Simulation summary

HSE03 predicts that ScAl3O6 [R3] has a calculated band-gap energy of 6.9 eV.

r²SCAN predicts that In<sub>3</sub>Ni<sub>2</sub> [P-3m1, #164] has an average DOS within approximately ±0.2 eV of the Fermi level of 0.320 states/eV per atom.

GGA-PBE predicts that SnSiO<sub>4</sub> [I4<sub>1</sub>/amd, #141] has a calculated direct gap E<sub>g</sub>,dir of 1.988 eV.

GGA-PBEsol gives GeSiO4 [P21] (+3% uniaxial strain along [100]) a conduction-band effective mass of 0.57 mₑ.

GGA-PBE predicts that Ge<sub>7</sub>Si [P3m1, #156] (biaxially strained by +1% in the (0001) plane, cell otherwise fixed) has a calculated band-gap energy of 0.0 eV.

revPBE gives PdCd [P-6m2] (on the lattice of AgCd) an average DOS within approximately ±0.2 eV of the Fermi level of 0.484 states/eV per atom, a ⟨v<sub>F</sub>⟩ of 7.047 10⁵ m/s, an arithmetic mean of the Voigt and Reuss shear moduli of 18.83 GPa, a VRH Young's modulus of 50.48 GPa, a stiffness matrix element C11 of 74.44 GPa and a stiffness matrix element C12 of 40.25 GPa.

PET-OMat-S (machine-learned potential) gives ScInN<sub>2</sub> [Amm2, #38] an arithmetic mean of the Voigt and Reuss shear moduli of 108.1 GPa, a VRH Young's modulus of 269.8 GPa, a ν<sub>H</sub> of 0.247, a longitudinal sound speed in the polycrystalline material of 7.130 km/s, a polycrystalline transverse sound velocity of 4.132 km/s and a Debye characteristic temperature from elastic data of 591.3 K.

r²SCAN gives a two-dimensional structure of TaMoS<sub>4</sub> (in-plane strain: +3%, biaxial) a work function of 6.2 eV.

GGA-PBE gives Sc2InAl2N5 [C2/c] (remark: doubtful: it includes the strain energy of another functional's geometry) a configurational energy relative to the ordered Imm2 structure containing 37% unlike pairs of 7.108 meV per atom.

r2SCAN+rVV10 gives HfGeSi<sub>2</sub>O<sub>8</sub> [Immm, #71] a conduction-band effective mass of 0.39 mₑ.

revTPSS predicts that Pb<sub>2</sub>CdSn<sub>3</sub>Te<sub>6</sub> [P4/mmm, #123] ([110] axis strained uniaxially by +0.5%) has a calculated band-gap energy of 0.0 eV.

GGA-PBEsol predicts that Ga<sub>4</sub>PAs<sub>2</sub>Sb [P3m1, #156] has a bulk modulus of 66 GPa.

MACE-MPA-0+D3(BJ) (machine-learned potential) predicts that In<sub>2</sub>GeHfO<sub>7</sub> [Cm, #8] has a lowest Γ-point phonon frequency excluding acoustic modes (imaginary reported as negative) of 73.50 cm^-1.

GGA-PBEsol gives In<sub>2</sub>GaP<sub>3</sub> [Imm2, #44] a lowest Γ-point phonon frequency excluding acoustic modes (imaginary reported as negative) of 67.26 cm^-1.

MEAM (force field) gives 2H-AlN ([0001]–[1-100] shear strain: +2.25%) an E<sub>strained</sub> − E<sub>unstrained</sub> of 1.135 meV per atom and a shear stress of 1.545 GPa.

GGA-PBE gives GaAl<sub>2</sub>AsSb<sub>2</sub> [Pm, #6] ([010]–[100] shear strain: +2.25%) a hole conductivity effective mass (directional harmonic mean) of 0.262 mₑ, an E<sub>strained</sub> − E<sub>unstrained</sub> of 1.751 meV per atom and a shear stress of 0.893 GPa.

MACE-MPA-0 (machine-learned potential) gives Nb<sub>2</sub>RuPt [P4/mmm, #123] (remark: without LO-TO splitting) a highest phonon wavenumber at q = 0 (without LO–TO splitting) of 182 cm^-1.

GW (G₀W₀@PBE) predicts that KTlBr2 [P-3m1] has a calculated direct gap E<sub>g</sub>,dir of 5.072 eV.

WC gives TaNbIn<sub>2</sub>Se<sub>4</sub> [P-6m2, #187] an average DOS within approximately ±0.4 eV of the Fermi level of 0.386 states/eV per atom.

PBE+D3(BJ) gives Sb<sub>4</sub>OSe<sub>4</sub>Te [Cm, #8] an average volume per atom of 26 Å^3/atom.

GGA-PBE predicts that Ca<sub>4</sub>PBiO [I4mm, #107] has a stiffness matrix element C13 of 22.84 GPa, a stiffness matrix element C33 of 87.67 GPa and a stiffness matrix element C44 of 30.83 GPa.

GGA-PBE predicts that Ge<sub>2</sub>Bi<sub>2</sub>Te<sub>5</sub> [Cm, #8] ((100) in-plane biaxial strain of -2%) has a longest center-to-vertex distance in the Te coordination polyhedron of 3.491 angstrom and an out-of-plane strain normal to (100) of 1.050 %.

PET-OMat-S (machine-learned potential) predicts that GaAlNSb [P3m1] has an average volume per atom of 18 Å^3/atom.

HSE06@PBE predicts that weberite-type Y<sub>3</sub>TaO<sub>7</sub> [C222<sub>1</sub>, #20] has a calculated band-gap energy of 5.5 eV.